{"formula": "tetragonal Cu2FN", "sg": "No. 115", "case": "-2.4% biaxial strain in the (001) plane", "xc": "PET-MAD-S 1.6 (machine-learned potential)", "volume [Å³ per atom]": 11.1}
{"formula": "orthorhombic ordered Hf0.75Zr0.25", "sg": "No. 25", "case": "-2.4% biaxial strain in the (010) plane", "xc": "PET-OMat-S (machine-learned potential)", "volume [Å³ per atom]": 21.9}
{"formula": "Cu2ZnCl6", "sg": "C2/m", "xc": "optB88-vdW", "volume [Å³ per atom]": 20.2}
{"formula": "orthorhombic tantalum vanadium oxide (TaVO4)", "sg": "No. 65", "case": "+1.6% biaxial strain in the (001) plane", "xc": "DFT (PBE)", "volume [Å³ per atom]": 11.5}